When CoScO3 (R3c) is calculated with r2SCAN+rVV10, the ρ_calc is 5.21 g/cc, the formation energy ΔEcp relative to the most competing phases is 86 meV/atom and the cohesive energy is 6.11 eV per atom.
We ran r²SCAN on Cs3Bi2V3O12 (Cc) and found that its ρ_calc is 5.35 g/cc, its formation energy ΔEcp relative to the most competing phases is -5 meV/atom and its cohesive energy is 4.99 eV per atom.
When NaMg3NbAs4 (P-43m) is calculated with r²SCAN, the ρ_calc is 3.23 g/cc, the formation energy ΔEcp relative to the most competing phases is 109 meV/atom and the cohesive energy is 3.32 eV per atom.
We ran r²SCAN on YScNi2Sb2 (P-4m2) and found that its ρ_calc is 6.86 g/cc, its formation energy ΔEcp relative to the most competing phases is 18 meV/atom and its cohesive energy is 4.71 eV per atom.
When ZnGa2SiN4 (I-42m) is calculated with r²SCAN, the ρ_calc is 5.55 g/cc, the formation energy ΔEcp relative to the most competing phases is 11 meV/atom and the cohesive energy is 4.65 eV per atom.
When Cs6InO3 (C2/m) is calculated with r2SCAN+rVV10, the ρ_calc is 2.92 g/cc, the formation energy ΔEcp relative to the most competing phases is 71 meV/atom, the cohesive energy is 2.66 eV per atom and the density of states at the Fermi level is 0.38 per eV per atom.
We ran r2SCAN+rVV10 on LuHfPO2 (P3m1) and found that its ρ_calc is 9.49 g/cc, its formation energy ΔEcp relative to the most competing phases is 76 meV/atom and its cohesive energy is 7.07 eV per atom.
When GaMo4Se4S4 (F-43m) is calculated with r²SCAN, the ρ_calc is 5.76 g/cc, the formation energy ΔEcp relative to the most competing phases is -22 meV/atom and the cohesive energy is 4.48 eV per atom.
When LiMg8Cu8Sn4Ge4 (F-43m) is calculated with r2SCAN+rVV10, the ρ_calc is 5.57 g/cc, the formation energy ΔEcp relative to the most competing phases is 41 meV/atom, the cohesive energy is 3.35 eV per atom and the density of states at the Fermi level is 0.33 per eV per atom.
We ran r²SCAN on NbSi (Cmcm) and found that its ρ_calc is 6.55 g/cc, its formation energy ΔEcp relative to the most competing phases is 40 meV/atom, its cohesive energy is 6.15 eV per atom and its density of states at the Fermi level is 0.51 per eV per atom.
When MoSeS (P-3m1) is calculated with r2SCAN+rVV10, the ρ_calc is 5.87 g/cc, the formation energy ΔEcp relative to the most competing phases is 16 meV/atom and the cohesive energy is 4.78 eV per atom.
We ran r²SCAN on BaLa2MnSe5 (I4/mcm) and found that its ρ_calc is 5.73 g/cc, its formation energy ΔEcp relative to the most competing phases is 1 meV/atom and its cohesive energy is 4.92 eV per atom.
When Pt2Al (Fm-3m) is calculated with r²SCAN, the ρ_calc is 14.32 g/cc, the formation energy ΔEcp relative to the most competing phases is 36 meV/atom and the density of states at the Fermi level is 0.32 per eV per atom.
When VTcN4H4 (Pmma) is calculated with r2SCAN+rVV10, the ρ_calc is 4.57 g/cc, the formation energy ΔEcp relative to the most competing phases is -17 meV/atom and the cohesive energy is 4.55 eV per atom.
When MgSi2O5 (Ccc2) is calculated with r²SCAN, the ρ_calc is 2.31 g/cc and the cohesive energy is 6.16 eV per atom.
When ordered Sn0.125Ge0.25Si0.625 (R-3m) is calculated with r²SCAN, the ρ_calc is 3.73 g/cc, the formation energy ΔEcp relative to the most competing phases is 77 meV/atom and the cohesive energy is 4.22 eV per atom.
We ran r²SCAN on MgZn2-type ZrTc2 and found that its ρ_calc is 9.34 g/cc, its formation energy ΔEcp relative to the most competing phases is -47 meV/atom, its cohesive energy is 6.42 eV per atom and its density of states at the Fermi level is 0.90 per eV per atom.
When Zr2WN2 (P4/nmm) is calculated with r²SCAN, the ρ_calc is 10.11 g/cc, the cohesive energy is 7.32 eV per atom and the density of states at the Fermi level is 0.209 per eV per atom.
When BiInS3 (P21/m) is calculated with r2SCAN+rVV10, the ρ_calc is 5.62 g/cc, the formation energy ΔEcp relative to the most competing phases is 29 meV/atom and the cohesive energy is 3.46 eV per atom.
We ran r²SCAN on Ba6Gd2Os3O18 (C2/m) and found that its ρ_calc is 7.73 g/cc, its cohesive energy is 5.84 eV per atom and its density of states at the Fermi level is 0.214 per eV per atom.
We ran r2SCAN+rVV10 on NOF3 (R3m) and found that its ρ_calc is 2.16 g/cc, its formation energy ΔEcp relative to the most competing phases is 11 meV/atom and its cohesive energy is 2.65 eV per atom.
When ZnGeSe3 (C222) is calculated with r2SCAN+rVV10, the ρ_calc is 5.11 g/cc, the formation energy ΔEcp relative to the most competing phases is 20 meV/atom and the cohesive energy is 3.26 eV per atom.
We ran vdW-DF-cx on Na2LuS2 (P-3m1) and found that its ρ_calc is 3.71 g/cc, its formation energy ΔEcp relative to the most competing phases is 49 meV/atom and its density of states at the Fermi level is 0.16 per eV per atom.
When AlTa3O3N4 (Amm2) is calculated with r²SCAN, the ρ_calc is 8.27 g/cc, the formation energy ΔEcp relative to the most competing phases is 155 meV/atom and the cohesive energy is 6.96 eV per atom.
We ran HSE06+D3 on Cu2VTe2 (R-3m) and found that its ρ_calc is 7.35 g/cc and its formation energy ΔEcp relative to the most competing phases is 1 meV/atom.
When Na3TlF6 (Pna21) is calculated with r²SCAN, the ρ_calc is 4.76 g/cc, the formation energy ΔEcp relative to the most competing phases is 14 meV/atom and the cohesive energy is 3.65 eV per atom.
When Hf2TiO6 (P42/mnm) is calculated with r²SCAN, the ρ_calc is 7.82 g/cc, the formation energy ΔEcp relative to the most competing phases is 50 meV/atom and the cohesive energy is 7.42 eV per atom.
We ran r2SCAN+U on LiNiCrF6 (P42nm) and found that its ρ_calc is 4.00 g/cc and its formation energy ΔEcp relative to the most competing phases is -15 meV/atom.
We ran r2SCAN+rVV10 on NaSrCu2Sb2 (P-3m1) and found that its ρ_calc is 5.39 g/cc, its formation energy ΔEcp relative to the most competing phases is 49 meV/atom, its cohesive energy is 3.33 eV per atom and its density of states at the Fermi level is 0.25 per eV per atom.
When Na2B14P2O5N14H2 (P-1) is calculated with r2SCAN+rVV10, the ρ_calc is 2.20 g/cc, the formation energy ΔEcp relative to the most competing phases is 35 meV/atom and the cohesive energy is 6.23 eV per atom.
We ran r2SCAN+rVV10 on BeCN2 (I-42d) and found that its ρ_calc is 2.19 g/cc, its formation energy ΔEcp relative to the most competing phases is 76 meV/atom and its cohesive energy is 5.87 eV per atom.
We ran r2SCAN+U on Ta2V4O9 (P-3c1) and found that its ρ_calc is 7.08 g/cc and its formation energy ΔEcp relative to the most competing phases is 45 meV/atom.